| Compound | Space group | System | Method | Result |
|---|---|---|---|---|
| Ga₆Sr₅O₁₄ | P2₁/c | La(Sr) | the study of a defect (r2SCAN, against HSE06's band edges) | energy of formation of the defect with the Fermi energy at the gap centre, in the growth limit that favours it -0.85 eV |
| Sr₂BaO₃ | P3̄m1 | V(O) | the study of a defect (r2SCAN, against HSE06's band edges) | energy of formation of the defect with the Fermi energy at the gap centre, in the growth limit that favours it -1.10 eV; mid-gap defect formation energy minimised over sites and allowed chemical potentials -1.10 eV |
| Sm2As4O9 | P-1 | Ge on As's site | the study of a defect (r2SCAN+rVV10, against HSE06's band edges) | energy of formation of the defect with the Fermi energy at the gap centre, in the growth limit that favours it 1.36 eV |
| WLa₆O₁₂ | R3̄ | Nᵢ | the study of a defect (r2SCAN, against HSE06's band edges) | energy of formation of the defect with the Fermi energy at the gap centre, in the growth limit that favours it 4.13 eV; interstitial formation energy at mid-gap (elemental reference) 3.10 eV |